{"formula": "freestanding (001)-oriented HfO2 thin film 6 cation layers thick, cut from the ferroelectric orthorhombic Pca2_1 phase", "case": "polar axis c, 1×2 cell, with 1 × (F⁻ added on the positive face and O replaced by F on the negative face) per 52 Å² cell", "xc": "LDA on r²SCAN+rVV10 geometries", "remark": "not checked against measurements; includes the effect of the field from its faces' net charge; rough, as the bare film leaves this phase", "reaction energy per pair of surface charges added to the bare film, consuming HF and releasing H2O (negative = favorable) [eV]": -0.538}